SrTaF7 (P2_1/m) by r²SCAN => hole effective mass in the Fröhlich model 4.7 m0, electron Fröhlich mass 11 m0
NaNbO2F2 (P21/c), holes by HSE06+SOC (remark: The holes are so heavy that they may hop rather than move in bands, which the calculation assumes) => thermopower at 300 K for a doping level of 1e+18 cm⁻³ 783 μV K⁻¹, thermopower at 300 K for a doping level of 1e+19 cm⁻³ 585 μV K⁻¹, thermopower at 300 K for a doping level of 1e+20 cm⁻³ 386 μV K⁻¹, thermopower at 300 K for a doping level of 1e+21 cm⁻³ 187 μV K⁻¹
ScSbO3 (R3m) by r²SCAN => maximum thickness-shear-mode (TSM) coupling coefficient k² 31.5 %, largest effective transverse piezoelectric coefficient of a clamped film 1.21 C m⁻², maximum harvesting FOM (e31,f)²/(ε_0ε_r) 11.2 GPa
orthorhombic CuNb2O6 by r²SCAN => αV/3 at 300 K 6.3 10⁻⁶/K, mean αL (300–1000 K) 7.3 10⁻⁶/K, coefficient of thermal expansion at 300 K in the full quasiharmonic approximation 6.7 10⁻⁶/K, mean Gruneisen coefficient γ(300 K) 0.87, thermal pressure coefficient at 300 K 2.4 MPa/K, ZPE-induced relative change in equilibrium volume 0.52 % of volume
alpha-Ta2C (P-3m1) by r²SCAN+SOC (remark: The undoped crystal's own electrons and holes change the coefficient by 10 μV/K or more up to 10²¹ per cm³ at 300 K, up to 10²¹ at 600 K and up to 10²¹ at 900 K, and the second set's often at heavier doping and lower temperature too. Those values, of which some even have their sign reversed, hang on the overlap, and on giving electrons and holes the same relaxation time. r2SCAN can close a real gap. HSE06 gives these bands no gap) => electrical conductivity per relaxation time σ/τ of the undoped material at 300 K 180 ×10¹⁸ per Ω m s, electrical conductivity per relaxation time σ/τ of the undoped material at 600 K 180 ×10¹⁸ per Ω m s, electrical conductivity per relaxation time σ/τ of the undoped material at 900 K 190 ×10¹⁸ per Ω m s
Cu2MgIn2S5 (Cm) by r²SCAN+SOC (remark: The undoped crystal's own electrons and holes change the coefficient by 10 μV/K or more up to 10¹⁹ per cm³ at 600 K and up to 10¹⁹ at 900 K, and the second set's often at heavier doping and lower temperature too. Those values, of which some even have their sign reversed, hang on the gap, and on giving electrons and holes the same relaxation time. r2SCAN usually makes a gap too narrow. HSE06 gives these bands a gap of 1.26 eV) => intrinsic conductivity per relaxation time σ/τ at 300 K along the least conductive axis 0.00058 ×10¹⁸ per Ω m s, intrinsic conductivity per relaxation time σ/τ at 600 K along the least conductive axis 0.075 ×10¹⁸ per Ω m s, intrinsic conductivity per relaxation time σ/τ at 900 K along the least conductive axis 0.45 ×10¹⁸ per Ω m s
TbCrO3 (Pnma), temp. 600 K by r²SCAN+U => single-grain lattice thermal conductivity κl (a axis, 100 nm grain) 3.3 W/mK, lattice thermal conductivity κL of an individual 100 nm crystallite along the b axis 3.3 W/mK, lattice contribution to the thermal conductivity along c within one grain of size 100 nm 3.1 W/mK
SrCd2P2 (P-3m1) by r²SCAN => Sr RMS displacement per axis at 298 K 0.096 angstrom, Cd RMS displacement per axis at 298 K 0.105 angstrom, P RMS displacement per axis at 298 K 0.090 angstrom
3R-ZrCl2 by HSE06+SOC => number density of carriers of each sign without doping at 900 K 7e+16 per cm³
AgOF (P-1) by r²SCAN => formation energy from the elements -0.73 eV/atom
K2MgCl4 (I4/mmm), CB electrons by r²SCAN+SOC => peak relaxation-time-normalized power factor at 300 K 2.7 ×10¹⁰ W/(m K² s), peak relaxation-time-normalized power factor at 600 K 7.4 ×10¹⁰ W/(m K² s), peak relaxation-time-normalized power factor at 900 K 13 ×10¹⁰ W/(m K² s)
Sr2LaFe3O9 (P-3m1) by r²SCAN+U (remark: has imaginary modes) => min. phonon freq. (imag. as negative) -105 cm⁻¹